Task: estimate the DFT (LDA) result for NaCaP [F$\bar{4}$3m, #216].
Answer: average electron effective mass 0.69 m_0

Task: estimate the DFT-PBEsol result for Zr$_2$PtSi$_2$ [Immm, #71].
Answer: electronic DOS in a window of about ±0.4 eV centered on the Fermi energy 0.546 states/eV per atom

Q: What does rev-vdW-DF2 give for Ca$_2$Pd$_3$Sb$_4$ [I4/mmm, #139]?
A: The electronic DOS in a window of about ±0.4 eV centered on the Fermi energy is 0.413 states/eV per atom.

Q: What does SCAN+rVV10 give for the (001) face of KGaSe$_2$ [C2/c, #15] (thickness t = 21.4 Å)?
A: The valence band maximum below the vacuum level is 5.56 eV.

Q: What does DFT-r2SCAN give for the (110) surface of V3W3N4 [P4mm] (4.1 Å film)?
A: The electronic DOS in a window of about ±0.2 eV centered on the Fermi energy is 0.526 states/eV per atom.

Q: What does mBEEF give for a neutral vacant C site (site 2 of 2) in Hf$_8$C$_3$N$_3$S$_2$ [P$\bar{3}$m1, #164] (supercell of 48 atoms)?
A: The electronic DOS in a window of about ±0.4 eV centered on the Fermi energy is 0.268 states/eV per atom.

Task: estimate the WC result for the (110) face of tetragonal AgInSe$_2$ (thickness t = 4.3 Å).
Answer: electron affinity (EA) 4.08 eV

Task: estimate the DFT (LDA) result for a neutral vacant Au site in Sr$_2$AuSb [Fm$\bar{3}$m, #225] (supercell of 32 atoms) (remark: doubtful).
Answer: total magnetization of the cell 0.384 μB and maximum local spin moment 0.005 μB

Task: estimate the DFT-PBEsol result for the (10-10) surface of La3PdGa3Ge2 [P-62m] (6.3 Å film).
Answer: work function Φ 2.81 eV

Task: estimate the r2SCAN+SOC result for the (100) surface of La2Pd4P3 [I-4m2] (6.2 Å film).
Answer: work function Φ 3.94 eV

Q: What does r2SCAN+SOC give for a neutral vacant Sc site (next to 8 Au and 6 In) in Sc$_2$Au$_3$In [P$\bar{3}$m1, #164] (supercell of 36 atoms)?
A: The electronic DOS in a window of about ±0.4 eV centered on the Fermi energy is 0.477 states/eV per atom.

Task: estimate the r2SCAN+rVV10 result for Ca$_2$Cu$_4$Zn$_3$Al [P$\bar{4}$m2, #115].
Answer: electronic DOS in a window of about ±0.4 eV centered on the Fermi energy 0.414 states/eV per atom

Task: estimate the PET-MAD-S 1.6 (machine-learned potential) result for CsCuF$_3$ [I4/mcm, #140].
Answer: formation energy per atom -2.31 eV atom⁻¹

Q: What does DFT-r2SCAN give for the (001) surface of CaRuO3 [Pnma] (10.6 Å film)?
A: The E$_{surf}$ is 1.43 J/m².

Task: estimate the vdW-DF2 result for PdCoO$_2$ delafossite.
Answer: electronic DOS in a window of about ±0.4 eV centered on the Fermi energy 0.349 states/eV per atom

Task: estimate the DFT-PBEsol result for Au$_2$CuAgS$_8$ [P2, #3].
Answer: mixing enthalpy with respect to P2/c AuAgS$_4$ and P2/c AuCuS$_4$ 11.44 meV per atom

Task: estimate the DFT-PBEsol result for TiRu2Ni2Al3 [Amm2].
Answer: electronic DOS in a window of about ±0.4 eV centered on the Fermi energy 0.455 states/eV per atom, G$_H$ 90.65 GPa, isotropic Young's modulus in the Voigt–Reuss–Hill (VRH) scheme 235.9 GPa and Poisson's ratio (Hill) 0.301

Q: What does WC give for the (101) face of KGaPo$_2$ [I4/mcm, #140] (thickness t = 11.0 Å)?
A: The electron affinity (EA) is 3.33 eV.

Q: What does optB88-vdW give for Cd at the Cu position in MgCu$_2$SnTe$_4$ [P$\bar{4}$2m, #111] (25% Cd-doped)?
A: The electronic DOS in a window of about ±0.4 eV centered on the Fermi energy is 0.233 states/eV per atom.

Q: What does DFT-PBEsol give for N substituting for C (site 1 of 3) in GeSi12C3 [Cm] (1 in 6)?
A: The substitution energy is -1.26 eV.

Task: estimate the r2SCAN+D3(BJ) result for As substituting for Te (site 3 of 3) in Hf2TiSe3Te3 [P3m1] (1 in 12).
Answer: electronic DOS in a window of about ±0.4 eV centered on the Fermi energy 0.203 states/eV per atom

Q: What does DFT-PBEsol give for the (100) face of RhPd$_2$Cu$_5$ [I4/mmm, #139] (thickness t = 3.8 Å)?
A: The work function Φ is 5.02 eV.

Q: What does DFT (LDA) give for YTeBr [Pmmn, #59]?
A: The bulk modulus is 30 GPa.

Q: What does DFT-r2SCAN give for a slab cut parallel to the (11$\bar{2}$0) plane of KNaGe$_2$As$_2$ (thickness ≈ 8 Å, In substituted for the outermost Na)?
A: The electron affinity (EA) is 2.68 eV.

Task: estimate the HISS result for Cd25Fe2S27 [I4mm] (middle pair).
Answer: total magnetization of the cell 8 μB and maximum local spin moment 3.638 μB

Q: What does DFT-r2SCAN give for a neutral As-on-Ga antisite (site 4 of 4) in InGa4AsSb4 [Cm] (30-atom cell, from the pure elements) (remark: doubtful)?
A: The defect formation energy is 1.49 eV.

Q: What does r2SCAN+D4 give for Ba$_4$SbBiO [I4mm, #107]?
A: The m$_h$* (harmonic average over directions) is 0.276 m_0.

Q: What does PET-MAD-S 1.6 (machine-learned potential) give for the (100) surface of InSn3 [I4/mmm] (4.7 Å film)?
A: The E$_{surf}$ is 0.25 J/m².

Q: What does HSE06+D3(BJ) give for Br at the Te position (6-fold site) in As$_2$Te$_3$ [P$\bar{1}$, #2] (substituted fraction x = 1/21)?
A: The substitution energy is -0.29 eV.

Q: What does HSE12 give for a freestanding sheet of PdGeS$_3$ [Cmc2$_1$, #36] (3 ML) (remark: doubtful: the cell may not be fully relaxed)?
A: The theoretical minimum direct energy gap is 2.529 eV.

Task: estimate the DFT-r2SCAN result for Ga$_3$AlAs$_4$ [Cm, #8].
Answer: a-axis length 14.88 angstrom, unit-cell parameter b 3.999 angstrom, lattice parameter c 6.920 angstrom and interaxial angle β in the conventional cell 117.7 deg

Task: estimate the DFT-HSE06 result for Sr3Pt4Zn4 [I-43m].
Answer: electronic DOS in a window of about ±0.4 eV centered on the Fermi energy 0.325 states/eV per atom, G$_H$ 20.69 GPa, isotropic Young's modulus in the Voigt–Reuss–Hill (VRH) scheme 56.49 GPa, stiffness matrix element C11 111.8 GPa, stiffness matrix element C12 48.81 GPa and stiffness matrix element C44 15.51 GPa